First-principles data

Compound; System; Method; Result
second intermediate in the aqueous cleavage of the Si-O bond of SiF3-OSiH3 (a cluster model of SiO2) by water; "3 further explicit waters, in pure water, associative path; at this point: adduct"; B3LYP-D4/C-PCM; Si–O_LG distance (LG: leaving group) 1.674 Å
second intermediate in the aqueous cleavage of the Si-O bond of SiF3-OGe(OH)3 (a cluster model of SiGe's oxide) by water; "3 further explicit waters, in pure water, associative path; at this point: adduct"; B3LYP-D4/C-PCM; Si–O_LG distance (LG: leaving group) 1.665 Å
product complex of the gas-phase ligand exchange Ru(acac)2(CO)2 + SiH2Cl2 → Ru(acac)Cl(CO)2 + SiH2ClOC(CH3)(CHC(CH3)(O)); "singlet; acac: acetylacetonate"; ωB97X-D3(BJ); "r_Si–O (bond formed during the reaction) 1.72 Å; Mayer bond order of the Si–O bond formed in the reaction 1.59"
the fifth intermediate in the aqueous cleavage of the Si-O bond of Si(NH2)2(OH)-OSiH3 (a cluster model of silicon oxynitride) by water (helped by H3PO4); "3 further explicit waters, etchant at 1 mol/L, associative path; at this point: adduct"; B3LYP-D4/C-PCM; Si–O_LG distance (LG: leaving group) 1.639 Å
intermediate in the aqueous cleavage of the Si-O bond of Si(OH)-O at a bridgehead of the cage Si(OSiH2O)3SiH (a cluster model of SiO2) by HF2⁻; "3 further explicit waters, etchant at 1 mol/L, associative path; at this point: adduct"; B3LYP-D4/C-PCM; "Si–O_LG distance (LG: leaving group) 1.803 Å; new Si–F bond length 1.711 Å; angle of the new bond relative to the bond to the leaving group 178 °"
third transition state in the aqueous cleavage of the Si-O bond of Si(OSiH3)2(NH2)-OSiH3 (a cluster model of silicon oxynitride) by HF2⁻; "3 further explicit waters, etchant at 1 mol/L, associative path; at this point: Si-O breaks"; B3LYP-D4/C-PCM; "Si–O_LG distance (LG: leaving group) 2.873 Å; unsigned wavenumber of the imaginary mode 86 1/cm"
second transition state in the aqueous cleavage of the Si-O bond of Si(OH)3-OH by HF2⁻; "no further explicit waters, etchant at 1 mol/L, associative path; at this point: Si-O breaks and H transfer"; B3LYP-D4/C-PCM; "Si–O_LG distance (LG: leaving group) 1.953 Å; unsigned wavenumber of the imaginary mode 125 1/cm"
first intermediate in the aqueous cleavage of the Si-O bond of SiF3-OSi(NH2)3 (a cluster model of silicon oxynitride) by HF2⁻; "3 further explicit waters, etchant at 1 mol/L, associative path; at this point: adduct"; B3LYP-D4/C-PCM; Si–O_LG distance (LG: leaving group) 1.656 Å
the second transition state in the aqueous cleavage of the Si-O bond of Si(CH3)(OH)2-OSiH3 (a cluster model of a low-k organosilicate) by HF with acetic acid; "3 further explicit waters, etchant at 1 mol/L, its parts already together, associative path; at this point: H transfer"; B3LYP-D4/C-PCM; "Si–O_LG distance (LG: leaving group) 1.744 Å; unsigned wavenumber of the imaginary mode 466 1/cm"
first transition state in the aqueous cleavage of the Si-O bond of Si(CH3)(OH)2-OSi(OH)3 (a cluster model of a low-k organosilicate) by water; "3 further explicit waters, in pure water, associative path; at this point: Si-O forms and 2 H transfers"; B3LYP-D4/C-PCM; "Si–O_LG distance (LG: leaving group) 1.690 Å; unsigned wavenumber of the imaginary mode 625 1/cm; internuclear distance of the nascent Si–O bond 1.813 Å; entering group–reaction centre–leaving group angle 86 °"
second transition state in the aqueous cleavage of the Si-O bond of SiH(OSiH3)2-OSiH3 (a cluster model of hydrogen silsesquioxane) by H3PO4; "3 further explicit waters, etchant at 1 mol/L, associative path; at this point: Si-O breaks and H transfer"; B3LYP-D4/C-PCM; "Si–O_LG distance (LG: leaving group) 1.868 Å; unsigned wavenumber of the imaginary mode 506 1/cm"
first transition state in the aqueous cleavage of the Si-O bond of Si(OSiH3)2F-OSiH3 (a cluster model of SiO2) by HF with HCl; "3 further explicit waters, etchant at 1 mol/L, its parts already together, associative path; at this point: Si-F forms and H transfer"; B3LYP-D4/C-PCM; "Si–O_LG distance (LG: leaving group) 1.620 Å; unsigned wavenumber of the imaginary mode 184 1/cm; internuclear distance of the nascent Si–F bond 2.148 Å; entering group–reaction centre–leaving group angle 82 °"